Calculated properties

LDA on r²SCAN+rVV10 geometries run on a free-standing (101) film of 6 cation layers cut from tetragonal (P42/nmc) HfO2, indexed on a 3.6 × 3.6 × 5.2 Å cell, bare, doped with 1 Y for Hf and 1 interstitial H per 45 Å² cell, dopants in the second cation layer (remark: the same calculation in r2SCAN+rVV10 missed its lab check; the doped film is only metastable; the doped film is only metastable with the dopants in the middle) finished: yttrium segregation energy with respect to the slab center (negative values favor segregation) = -0.703 eV per Y
r²SCAN on r²SCAN+rVV10 geometries run on free-standing Hf0.5Zr0.5O2 slab (parent phase: monoclinic P21/c, orientation: (-111), cation layers: 6), Hf and Zr in alternate planes, bare, doped with 2 Y for Hf and 1 O vacancy per 44 Å² cell, dopants in the second cation layer (remark: the same calculation in r2SCAN+rVV10 missed its lab check; includes a move of the O vacancy to the surface) finished: yttrium segregation energy with respect to the slab center (negative values favor segregation) = -0.503 eV per Y